Within PBE, the (112̄0) surface of rhombohedral Ga₂In₃P₄As in #160 (8.2 Å thick film) is found to have an average nearest-neighbour interatomic distance of 2.457 Å, a geometric slab thickness excluding atomic radii of 7.200 Å and a separation of the closest pair of atoms of 2.350 Å.
Within PBEsol, the (010) surface of monoclinic Al₂Ga₃AsSb₄ in #8 (6.4 Å thick film) is found to have an average nearest-neighbour interatomic distance of 2.577 Å, a geometric slab thickness excluding atomic radii of 4.900 Å and a separation of the closest pair of atoms of 2.450 Å.
Within PBE, the (0001) surface of hexagonal intermetallic Cu₃Ga in #194 (8.5 Å thick film) is found to have an average nearest-neighbour interatomic distance of 2.609 Å, a geometric slab thickness excluding atomic radii of 6.826 Å and a separation of the closest pair of atoms of 2.605 Å.
The (001) surface of monoclinic Cd₂P₃I in #15 (7.4 Å thick film) was studied in PBEsol, where its average nearest-neighbour interatomic distance equals 2.459 Å, its geometric slab thickness excluding atomic radii equals 5.998 Å and its separation of the closest pair of atoms equals 2.187 Å.
The (101) surface of CuAl2-type CrSb₂ in #140 (8.6 Å thick film) was studied in PBE, where its average nearest-neighbour interatomic distance equals 2.753 Å, its geometric slab thickness excluding atomic radii equals 7.066 Å and its separation of the closest pair of atoms equals 2.719 Å.
The (112̄0) surface of rhombohedral lanthanum silver oxide LaAgO₂ in #166 (5.8 Å thick film) was studied in PBE, where its average nearest-neighbour interatomic distance equals 2.112 Å, its geometric slab thickness excluding atomic radii equals 3.622 Å and its separation of the closest pair of atoms equals 2.040 Å.
Within PBE+D3(BJ), a sheet of W2S3Se in Pmc21 (2 layers) is found to have an average nearest-neighbour interatomic distance of 2.428 Å, a thickness t measured between outermost atomic centres of 9.504 Å and an average interlayer spacing of 6.193 Å.
The (010) surface of orthorhombic lithium copper oxide Li₂CuO₂ in #71 (5.6 Å thick film) was studied in PBE, where its average nearest-neighbour interatomic distance equals 1.907 Å, its geometric slab thickness excluding atomic radii equals 3.850 Å and its separation of the closest pair of atoms equals 1.853 Å.
Within PBE+D3(BJ), a sheet of MgCdCl2Br2 in Cm (3 layers) is found to have an average nearest-neighbour interatomic distance of 2.598 Å, a thickness t measured between outermost atomic centres of 15.44 Å and an average interlayer spacing of 6.135 Å.
The (11-20) surface of Hg2Zn3S4Se in R3m (4.0 Å film) was studied in r2SCAN, where its average nearest-neighbour interatomic distance equals 2.317 Å, its geometric slab thickness excluding atomic radii equals 2.558 Å and its separation of the closest pair of atoms equals 2.247 Å.
Within PBE, the (112̄0) surface of WC-type MoC (4.4 Å thick film) is found to have an average nearest-neighbour interatomic distance of 2.075 Å, a geometric slab thickness excluding atomic radii of 2.687 Å and a separation of the closest pair of atoms of 2.035 Å.
A film, in (112̄0) orientation, of calcium aluminum silicide CaAl₂Si₂ (~8 Å thick, outermost Ca replaced by Sr) was studied in PBEsol, where its average nearest-neighbour interatomic distance equals 2.571 Å, its thickness t measured between outermost atomic centres equals 6.524 Å and its minimum distance d_min from a substitution site to any atom in the rest of the slab equals 3.037 Å.
The (101̄0) surface of trigonal intermetallic Pt₂Al₃ in #164 (11.0 Å thick film) was studied in PBE, where its average nearest-neighbour interatomic distance equals 2.499 Å, its geometric slab thickness excluding atomic radii equals 9.570 Å and its separation of the closest pair of atoms equals 2.458 Å.
Within PBE, the (001) surface of B20 MnSi in #198 (9.0 Å thick film) is found to have an average nearest-neighbour interatomic distance of 2.333 Å, a geometric slab thickness excluding atomic radii of 7.633 Å and a separation of the closest pair of atoms of 2.293 Å.
Within PBE, the (0001) surface of trigonal intermetallic NbMo₂ in #164 (11.2 Å thick film) is found to have an average nearest-neighbour interatomic distance of 2.648 Å, a geometric slab thickness excluding atomic radii of 9.670 Å and a separation of the closest pair of atoms of 2.478 Å.
The (100) surface of tetragonal NiLaBN in #129 (3.7 Å thick film) was studied in LDA, where its average nearest-neighbour interatomic distance equals 1.812 Å, its geometric slab thickness excluding atomic radii equals 1.840 Å and its separation of the closest pair of atoms equals 1.421 Å.
Within rev-vdW-DF2, a freestanding sheet of tetragonal FeTe (thickness 1 layer) is found to have an average nearest-neighbour interatomic distance of 2.550 Å, a thickness t measured between outermost atomic centres of 3.670 Å and a unit-cell edge length a of 3.585 Å.
Within PBEsol, the (112̄0) surface of trigonal Sc₃C₂F in #164 (5.0 Å thick film) is found to have an average nearest-neighbour interatomic distance of 2.158 Å, a geometric slab thickness excluding atomic radii of 3.199 Å and a separation of the closest pair of atoms of 2.062 Å.
A film, in (001) orientation, of tantalum tungsten silicide Ta₂WSi₆ (thickness ≈ 13 Å, indexed as {0001} in the underlying hexagonal cell, Hf substituted for the outermost Ta) was studied in PBE, where its average nearest-neighbour interatomic distance equals 2.576 Å, its thickness t measured between outermost atomic centres equals 11.18 Å and its minimum distance d_min from a substitution site to any atom in the rest of the slab equals 2.668 Å.
Within PBEsol, the (110) surface of cubic intermetallic TiNbRu₂ in #225 (8.7 Å thick film) is found to have an average nearest-neighbour interatomic distance of 2.595 Å, a geometric slab thickness excluding atomic radii of 6.699 Å and a separation of the closest pair of atoms of 2.497 Å.
The (110) surface of L10 NiCu (15.7 Å thick film) was studied in PBEsol, where its average nearest-neighbour interatomic distance equals 2.447 Å, its geometric slab thickness excluding atomic radii equals 13.94 Å and its separation of the closest pair of atoms equals 2.404 Å.
Within PBE+D3(BJ), a freestanding sheet of monoclinic SnGeSb₄Se₈ in #8 (layer count 2) is found to have an average nearest-neighbour interatomic distance of 2.775 Å, a thickness t measured between outermost atomic centres of 23.55 Å and an average interlayer spacing of 13.04 Å.
Within PBEsol, the (110) surface of La2Co3 in Cmce (8.5 Å film) is found to have an average nearest-neighbour interatomic distance of 2.412 Å, a geometric slab thickness excluding atomic radii of 7.924 Å and a separation of the closest pair of atoms of 2.239 Å.
Within PBEsol, the (101̄0) surface of trigonal intermetallic PdAuSn₂ in #164 (10.8 Å thick film) is found to have an average nearest-neighbour interatomic distance of 2.714 Å, a geometric slab thickness excluding atomic radii of 9.276 Å and a separation of the closest pair of atoms of 2.681 Å.
Within PBE, the (110) surface of tetragonal intermetallic Fe₄Co in #87 (9.0 Å thick film) is found to have an average nearest-neighbour interatomic distance of 2.433 Å, a geometric slab thickness excluding atomic radii of 7.933 Å and a separation of the closest pair of atoms of 2.383 Å.
Within PBEsol, the (11-20) surface of Nb3VN4 in P-6m2 (4.4 Å film) is found to have an average nearest-neighbour interatomic distance of 1.975 Å, a geometric slab thickness excluding atomic radii of 2.861 Å and a separation of the closest pair of atoms of 1.888 Å.
The (100) surface of orthorhombic SnSiO₄ in #31 (7.4 Å thick film) was studied in PBEsol, where its average nearest-neighbour interatomic distance equals 1.825 Å, its geometric slab thickness excluding atomic radii equals 6.684 Å and its separation of the closest pair of atoms equals 1.636 Å.
Within PBEsol, the (001) surface of orthorhombic intermetallic ZnAl₂ in #71 (8.5 Å thick film) is found to have an average nearest-neighbour interatomic distance of 2.723 Å, a geometric slab thickness excluding atomic radii of 6.826 Å and a separation of the closest pair of atoms of 2.723 Å.
Within PBEsol, the (112̄0) surface of rhombohedral TaTiCN in #160 (4.6 Å thick film) is found to have an average nearest-neighbour interatomic distance of 2.086 Å, a geometric slab thickness excluding atomic radii of 3.179 Å and a separation of the closest pair of atoms of 2.021 Å.
The (010) surface of LiAuAsCl in Pmmn (14.3 Å film) was studied in PBEsol, where its average nearest-neighbour interatomic distance equals 2.463 Å, its geometric slab thickness excluding atomic radii equals 12.44 Å and its separation of the closest pair of atoms equals 2.416 Å.
The (112̄0) surface of trigonal Ge₅Si₂C in #156 (9.4 Å thick film) was studied in PBEsol, where its average nearest-neighbour interatomic distance equals 2.237 Å, its geometric slab thickness excluding atomic radii equals 8.719 Å and its separation of the closest pair of atoms equals 1.837 Å.
The (010) surface of orthorhombic zirconium phosphide ZrP₂ in #62 (7.0 Å thick film) was studied in PBEsol, where its average nearest-neighbour interatomic distance equals 2.434 Å, its geometric slab thickness excluding atomic radii equals 5.492 Å and its separation of the closest pair of atoms equals 2.270 Å.